{"compound": "wurtzite aluminum nitride", "space_group": "P6_3mc, No. 186", "system": "interstitial N (N_i), charge -1, Cs symmetry, local vibrational mode: the only one, an asymmetric N-N-Al stretch", "method": "r²SCAN", "share of the mode's kinetic energy (on the defect's N)": 0.54, "share of the mode's kinetic energy (on an N 1.51 Å from the defect's N)": 0.36, "share of the mode's kinetic energy (on an Al 1.75 Å from the defect's N)": 0.06, "angle of the motion from the c axis (for the defect's N) [degrees]": 63}
{"compound": "4H-silicon carbide", "system": "antisite C on the Si sublattice complexed with a vanadium-for-Si substitution, 4H polytype, charge 0, C1 symmetry, local vibrational mode: the 6th highest of 6, mostly of atoms other than the defect's C, in a phonon gap", "method": "r²SCAN", "share of the mode's kinetic energy (on a C 1.63 Å from the defect's C)": 0.27, "share of the mode's kinetic energy (on a C 1.68 Å from the defect's C)": 0.16, "share of the mode's kinetic energy (on a nearby C)": 0.13, "share of the mode's kinetic energy (on a C 1.67 Å from the defect's C)": 0.10, "share of the mode's kinetic energy (on the defect's C)": 0.02, "share of the mode's kinetic energy (on a nearby V)": 0.02}
{"compound": "wurtzite zinc oxide", "system": "N-for-O substitution complexed with a S-for-O substitution (NO–SO), charge -1, C1 symmetry, local vibrational mode: the 2nd highest of 4", "method": "r²SCAN", "share of the mode's kinetic energy (on the defect's N)": 0.82, "share of the mode's kinetic energy (on a Zn 1.90 Å from the defect's N)": 0.05, "angle of the motion from the c axis (for the defect's N) [degrees]": 76}
{"compound": "wurtzite GaN", "space_group": "P63mc", "system": "Li on Ga's site next to P on N's site, charge -2, C3v symmetry, local vibrational mode: the 2nd highest of 7, mostly of atoms other than the defect's Li, 2-fold degenerate", "method": "r²SCAN", "remark": "may lie within the host's longitudinal optical band", "share of the mode's kinetic energy (on an N 1.99 Å from the defect's Li, the highest in share of 3 such)": 0.25, "share of the mode's kinetic energy (on an N 1.99 Å from the defect's Li, the 2nd highest in share of 3 such)": 0.23, "share of the mode's kinetic energy (on an N 1.99 Å from the defect's Li, the 3rd highest in share of 3 such)": 0.21}